Computed values

| Formula | Symmetry | Case | Method | Result | measured |
|---|---|---|---|---|---|
| CaCoAuSi2 | No. 119 | - | GGA-PBEsol | average volume per atom 16.4 A^3/atom | - |
| Cu4NiAg | No. 38 | - | PET-OMat-S (machine-learned potential) | isotropic shear modulus μ (Hill approximation) 46.34 GPa; Young's modulus (Voigt–Reuss–Hill average) 125.3 GPa; maximum zone-centre vibrational frequency of the computational cell 236.3 1/cm; Poisson's ratio from the Hill-averaged bulk and shear moduli 0.352; longitudinal wave speed c_L in a polycrystal 4.678 km/s; transverse elastic wave velocity in the polycrystal 2.238 km/s | - |
| HfBi2 | No. 129 | - | PET-MAD-S 1.6 (machine-learned potential) | bulk elastic modulus 82 GPa | - |
| HP3-silicon disulfide | - | - | HSE | ΔH_f -0.70 eV atom⁻¹ | SiS2 (Ibam): formation enthalpy = -250.6 kJ/mol, or -0.8658 eV/atom (298 K) |
| Hg2Ge2SeS | No. 25 | (1,1) superlattice | HSE | theoretical bandgap energy 0.00 eV | - |
| Cr2Mn3In | No. 123 | - | optB86b-vdW | electronic DOS in a window of about ±0.4 eV centered on the Fermi energy 1.036 states/eV per atom | - |
| BaAuGa | Pnma | - | HSE | average volume per atom 26.2 A^3/atom | - |
| RuRhCo | No. 25 | - | PBEsol+DMFT | theoretical bandgap energy 0.00 eV | - |
| LaAuInGa2 | No. 44 | - | SCAN+rVV10 | electronic DOS in a window of about ±0.4 eV centered on the Fermi energy 0.283 states/eV per atom | - |
| CaBiSbO4 | Cm | 1 + 1 superlattice | TASK | median ħω of optical transitions 7.897 eV | - |
| Mn3Fe3Ge2 | No. 59 | (2,2) superlattice | r²SCAN | electronic DOS in a window of about ±0.4 eV centered on the Fermi energy 0.808 states/eV per atom; spin polarization near E_F -13.91 %; highest spin moment of any atom 2.727 μB | - |
| 1T-HfS2 | P-3m1 | - | LDA | directionally averaged hole effective mass (harmonic mean) 0.730 mₑ | - |